[PBE] orthorhombic CeTaO₄: magnetization M = 0.17 μ_B/atom
[PBE] orthorhombic LaYO₃ (Pnma): magnetization M = 0.00 μ_B/atom
[r2SCAN+rVV10] Rb₂CuRhCl₆ (Fm-3m): magnetization M = 0.00 μ_B/atom
[r2SCAN] KLiGeF₆ (P312): magnetization M = 0.00 μ_B/atom
[r2SCAN] K₄SiSe₄ (P-42₁c): magnetization M = 0.00 μ_B/atom
[PBE] HfO₂ (P6₃/mmc): magnetization M = 0.00 μ_B/atom
[r2SCAN] Au₄InBi (F-43m): magnetization M = 0.00 μ_B/atom
[vdW-DF3-opt2] rhombohedral LaOF: magnetization M = 0.00 μ_B/atom
[r2SCAN] thiospinel NiRh₂S₄: magnetization M = 0.00 μ_B/atom
[r2SCAN+rVV10] K₃Sc₃Zr₂O₁₀ (Ama2): magnetization M = 0.00 μ_B/atom
[r2SCAN] CaYAlO₄ (Cmcm): magnetization M = 0.00 μ_B/atom
[r2SCAN] Ti₂CBi₂ (P6₃/mmc): magnetization M = 0.00 μ_B/atom
[PBEsol] LaRhP (P63/mmc): magnetization M = 0.00 μ_B/atom
[HSEsol] Rb2WO4 (C2/m): magnetization M = 0.00 μ_B/atom
[PBEsol] Y₃Np₂Au₂In₄ (Pbam): magnetization M = 0.00 μ_B/atom
[r2SCAN] KBiTi2O6 (Imm2): magnetization M = 0.00 μ_B/atom
[r2SCAN] SrLaTiO₄ (I4mm): magnetization M = 0.00 μ_B/atom
[PBE] Rb₂NaCoO₄ (I-42m): magnetization M = 0.00 μ_B/atom
[HSE06] La₄O₄Br₃Cl (Amm2): magnetization M = 0.00 μ_B/atom
[HSEsol] TlAuSe₂ (Pmmm): magnetization M = 0.00 μ_B/atom
[r2SCAN] U2GeN2 (I4/mmm) (remark: the magnetic order is undecided): magnetization M = 0.00 μ_B/atom
[r2SCAN] RaYMn2O5 (P2221): magnetization M = 0.00 μ_B/atom
[r2SCAN+rVV10] CaMnI4 (C2/m): magnetization M = 0.00 μ_B/atom
[PBE0] KPbF₃ (R3c): magnetization M = 0.00 μ_B/atom